Simulation summary

According to r2SCAN+rVV10 with HSE06 band edges, P63/mmc WSe2(0001) on C2/m NiPS3(001) has a valence-band edge of the film above that of the substrate of 1.71 eV and a conduction-band edge of the film above that of the substrate of 0.128 eV.
According to r2SCAN+rVV10 with HSE06 band edges, R3c LiTaO3(11-20) on R3c LiNbO3(11-20) has a valence-band edge of the film above that of the substrate of 0.0757 eV and a conduction-band edge of the film above that of the substrate of 0.284 eV.
According to r2SCAN+rVV10 with HSE06 band edges, the cubic RbF (100)/rhombohedral RbYS2 (11-20) interface, coincidence cell 2 has a valence-band edge of the film above that of the substrate of -3.88 eV and a conduction-band edge of the film above that of the substrate of 0.642 eV.
At the r2SCAN+rVV10 with HSE06 band edges level, the tetragonal InGaP2 (112) [zincblende (110)]/zinc-blende BeTe (110) interface shows a valence-band edge of the film above that of the substrate of -0.120 eV and a conduction-band edge of the film above that of the substrate of -0.723 eV.
According to r2SCAN+rVV10 with HSE06 band edges, Fm-3m LiBr(110) on Pnna SnWO4(010) has a valence-band edge of the film above that of the substrate of -1.37 eV and a conduction-band edge of the film above that of the substrate of 2.99 eV.
According to r2SCAN+rVV10 with HSE06 band edges, the tetragonal ZrO2 (100)/cubic ZnS (100) interface has a valence-band edge of the film above that of the substrate of -2.24 eV and a conduction-band edge of the film above that of the substrate of 0.0468 eV.
At the r2SCAN+rVV10 with HSE06 band edges level, the TiO2 (100) (P4_2/mnm)/monoclinic Ga4GeO8 (001) interface, coincidence cell 2 shows a valence-band edge of the film above that of the substrate of 0.410 eV and a conduction-band edge of the film above that of the substrate of -0.463 eV.
According to r2SCAN+rVV10 with HSE06 band edges, Fm-3m NaCl(100) on P-43m Cu3TaSe4(110), fit 3 has a valence-band edge of the film above that of the substrate of -3.55 eV and a conduction-band edge of the film above that of the substrate of 0.741 eV.